| Compound | Symmetry | Method | Calculated lowest direct bandgap [eV] |
|---|---|---|---|
| GeN8Si2Sn3 | Pm | PBE0@PBE | 3.227 |